We ran r²SCAN+rVV10 on Na6CrFeSi2C2O14 [Pm] (remark: not the ground state) and found that its volume is 11.3 Å³ per atom.
When monoclinic FeCoNiAu₃ [#6] is calculated with MACE-MPA-0 (machine-learned potential), the volume is 14.8 Å³ per atom.
When monoclinic CdSnGe₂O₆ [#15] is calculated with SevenNet-l3i5 (machine-learned potential), the volume is 14.8 Å³ per atom.
When monoclinic Co₂NiPtCu₆ [#6] is calculated with r2SCAN meta-GGA, the volume is 11.7 Å³ per atom.
We ran r2SCAN meta-GGA on tetragonal ZnPbSe₂ [#123] and found that its volume is 24.6 Å³ per atom.
When tetragonal Rh₈Sn [#139] is calculated with r²SCAN+D3(BJ), the volume is 14.2 Å³ per atom.
When Ta7NbN6 [C2/m] is calculated with GGA-PBEsol, the volume is 11.6 Å³ per atom.
We ran rigid-ion Morse (force field) on Ba4SrCaO6 [C2/m] and found that its volume is 18.8 Å³ per atom.
We ran r²SCAN+SOC on tetragonal Y₂PtIn [#123] and found that its volume is 23.9 Å³ per atom.
When trigonal Zr₂Pd₄ZnAl [#164] is calculated with r2SCAN meta-GGA, the volume is 17.0 Å³ per atom.
When CdZn5O6 [Cm] is calculated with MACE-MPA-0+D3(BJ) (machine-learned potential), the volume is 12.8 Å³ per atom.
We ran PET-OMAD-S (machine-learned potential) on tetragonal MgNb₂Rh₃ [#123] and found that its volume is 15.2 Å³ per atom.
When BeZnTe2 [Pmc21] is calculated with mBEEF, the volume is 25.5 Å³ per atom.
When tetragonal Ge₂Sn₂STe₃ [#99] is calculated with GGA-PBEsol, the volume is 27.0 Å³ per atom.
We ran r²SCAN+rVV10 on monoclinic NbTi₂TeSe₅ [#8] and found that its volume is 23.6 Å³ per atom.
We ran PET-OMAD-S (machine-learned potential) on rhombohedral Pd₃B₂ [#167] and found that its volume is 11.6 Å³ per atom.
When orthorhombic Hf₃CoGe₂ [#62] is calculated with r2SCAN meta-GGA, the volume is 17.7 Å³ per atom.
We ran r2SCAN meta-GGA on rhombohedral Au₇Ag₆ [#166] and found that its volume is 18.6 Å³ per atom.
When monoclinic Mg₂AlGa₃Te₈ [#5] is calculated with MACE-MPA-0+D3(BJ) (machine-learned potential), the volume is 31.7 Å³ per atom.
When orthorhombic sodium hydrogen sulfide [#26] is calculated with DFT-LDA, the volume is 19.7 Å³ per atom.
We ran PET-OMat-S (machine-learned potential) on orthorhombic Ni₂In₅Au₃Ag₂ [#44] and found that its volume is 18.9 Å³ per atom.
When hexagonal BaPt₂Cu₃ [#191] is calculated with r²SCAN+SOC, the volume is 17.8 Å³ per atom.
We ran SevenNet-0 (machine-learned potential) on orthorhombic Ni₅Ge [#65] and found that its volume is 11.2 Å³ per atom.
We ran PET-OMat-S (machine-learned potential) on orthorhombic CoPd₂Ni₅ [#71] and found that its volume is 12.2 Å³ per atom.